YRhO3 (yttrium rhodium oxide) [Pnma], (210) slab by r²SCAN => γ_surf 2.00 J/m²
V16Cd8C11 (vanadium cadmium carbide) [R-3m] by GGA-PBEsol => atomic volume 12.0 A^3/atom
CuMnCrO4 (copper manganese chromium oxide) [Imma] by r2SCAN+U => maximum local magnetic moment 3.17 Bohr magnetons, saturation magnetic polarisation Js 0.97 T, abs(P(EF)) 100 %, energy of the lowest non-ferromagnetic order relative to the ferromagnetic state 25.8 meV per magnetic atom
W3SeS5 [Cmc21], interstitial H by r2SCAN+rVV10, against HSE06's band edges => donor depth below Ec 0.36 eV, acceptor CTL w.r.t. VBM 1.14 eV, deepest defect energy level (above the VBM or below the CBM, whichever is closer) 0.36 eV, ΔE_form(H_i, q = +1) at the VBM 1.39 eV
Li12Cu5MgAl15Se7S25 [P1] by HSE => calculated energy gap 3.97 eV
SrAl3Ge [P4/mmm] by r²SCAN => atomic volume 21.8 A^3/atom
Na4Bi3TaO12 [R-3] by r²SCAN => total magnetic moment per atom 0.00 μB/atom
Ba3B12Bi2 [I4/mmm] by a learned potential, on a structure that the potential relaxed and DFT didn't => volume of the MLFF-optimized structure without DFT optimization 15.19 A^3/atom, E_f (MLIP energy and geometry, not DFT-relaxed) -0.404 eV per atom, ΔE_MLIP vs. competing phases (MLIP-relaxed, not DFT-relaxed) 138 meV atom⁻¹
WO3 (tungsten oxide) [R3c] by r2SCAN+U => incompressibility 42 GPa; vs experimental value: WO3 (P21/c): bulk modulus = 27 GPa
ordered Ba0.75Sr2.25BiBr3 [R-3m], interstitial H (H_{i}) by r2SCAN, against HSE06's band edges => deepest defect energy level (above the VBM or below the CBM, whichever is closer) 0.65 eV, acceptor CTL w.r.t. VBM 0.65 eV, ΔE_form(H_i, q = +1) at the VBM 0.99 eV
MnV2Se3 (manganese vanadium selenide) [P63/mcm] by r²SCAN => maximum local magnetic moment 4.33 Bohr magnetons, saturation magnetic polarisation Js 0.00 T, energy of the lowest non-ferromagnetic order relative to the ferromagnetic state -186 meV per magnetic atom
Y3AgF10 (yttrium silver fluoride) [Fm-3m] by r²SCAN => total magnetic moment per atom 0.00 μB/atom